compound & symmetry & method & result \\
\hline
As4Mn6Sr & P-6m2, #187 & r²SCAN + spin-orbit coupling & magnetic anisotropy constant -0.11 MJ/m³; magnetic anisotropy energy -0.023 meV per magnetic atom \\
FeGa2Ir2MgTi2 & P-4m2, #115 & r²SCAN + spin-orbit coupling & magnetic anisotropy constant 0.50 MJ/m³; magnetic anisotropy energy 0.36 meV per magnetic atom \\
TaV4Al3 & Pmmm & r²SCAN + spin-orbit coupling & magnetic anisotropy constant 0.11 MJ/m³; magnetic anisotropy energy 0.021 meV per magnetic atom \\
CaRu2 & P63/mmc, #194 & r²SCAN + spin-orbit coupling & magnetic anisotropy constant 1.31 MJ/m³; magnetic anisotropy energy 0.22 meV per magnetic atom; magnetic anisotropy field 16 T; magnetic hardness parameter 6.37; bound on the energy product 8 kJ/m³ \\
NbO4V & C2/c, #15 & r²SCAN + spin-orbit coupling & magnetic anisotropy constant 0.047 MJ/m³; magnetic anisotropy energy 0.018 meV per magnetic atom \\
FeSi3V12 & Pmmm, #47 & r²SCAN + spin-orbit coupling & magnetic anisotropy constant 0.026 MJ/m³; magnetic anisotropy energy 0.033 meV per magnetic atom \\
Pd3Pt2 & I4/mmm, #139 & r²SCAN + spin-orbit coupling & magnetic anisotropy constant 1.01 MJ/m³; magnetic anisotropy energy 0.095 meV per magnetic atom; magnetic anisotropy field 11 T; magnetic hardness parameter 4.83; bound on the energy product 11 kJ/m³ \\
FeGa2Rh3 & P4/mmm, #123 & r²SCAN + spin-orbit coupling & magnetic anisotropy constant -0.28 MJ/m³; magnetic anisotropy energy -0.14 meV per magnetic atom \\